DFT results

Formula	System	Theory	Remark	Result
SiGe (F-43m) with Se on 6.25% of the Si sites (1.5×10²¹ cm⁻³)	ordered alloy, periodic array of neutral dopants, at the undoped r2SCAN lattice, site symmetry -43m, no spin-orbit coupling	TASK on r2SCAN geometries	not checked against measurements; its carriers are neither clearly free nor bound	calculated mean in-gap impurity-band position ⟨EIB⟩ − E_VBM 1.03 eV; calculated lower edge of the in-gap impurity band relative to the VBM 0.52 eV; calculated upper edge of the in-gap impurity band relative to the VBM 1.23 eV; degree of filling of the impurity band in the forbidden gap 99 %; proportion of the impurity-induced gap states residing on selenium 13 %; contribution of the atoms neighboring Se to the in-gap impurity band 46 %
reaction MoH2Cp2* → MoHCp2* + H* on Mo(321) precovered with 10.8 O per nm²	1.67 nm² cell	harmonic transition-state theory on rev-vdW-DF2	this method missed its lab check on clean surfaces' barriers; no saddle, as the path falls straight to the products; may be too fast, as any rise to the separated fragments isn't counted	log10 of the probability of reaction per impinging gas molecule at 300 °C, provided the layer does not block it 0.0
bare Ge(100) with asymmetric dimers in a p(2×2) arrangement	reaction AlCl3 → AlCl2* + Cl* (dissociative adsorption), 1.28 nm² cell	transition-state theory on HSE06-D3(BJ)//r2SCAN+rVV10	r2SCAN+rVV10 missed its lab check on barriers; the saddle may be that of another motion	log₁₀ of the first-order rate constant for reaction from the adsorbed state, in s⁻¹, at 100 °C 6.0; log₁₀ of the first-order rate constant for reaction from the adsorbed state, in s⁻¹, at 200 °C 7.4; log₁₀ of the first-order rate constant for reaction from the adsorbed state, in s⁻¹, at 300 °C 8.4; log₁₀ of the first-order rate constant for reaction from the adsorbed state, in s⁻¹, at 400 °C 9.0
adsorbed SiH2I2 on a NiSi(111) surface terminated by nickel and silicon and already carrying 1.9 acetylacetonate ligands per square nanometer	1.54 nm² cell, acac: acetylacetonate	optB88-vdW//rev-vdW-DF2	the same calculation in rev-vdW-DF2 missed its lab check on clean surfaces; an adsorbed state may be short-lived; the clean surface's cell may differ in width; it binds differently on the clean surface	weakening of adsorption relative to the clean surface (positive if weaker) -0.06 eV